Crystal; Space group; Method; Result
ordered WS1.5Te0.5; #6; HSE06+D3(BJ); K0 72 GPa
Sr2AgP; #166; r²SCAN; "minimum optical phonon frequency ω_min at the Γ point (imaginary modes negative) 62.96 1/cm; mean κ_lat (T = 300 K) 0.877 W/m-K; lattice thermal conductivity perpendicular to the c axis at 300 K 0.953 W/m-K; c-axis component of the lattice thermal conductivity tensor at 300 K 0.726 W/m-K; average κL at 300 K (isotopically pure) 0.879 W/m-K"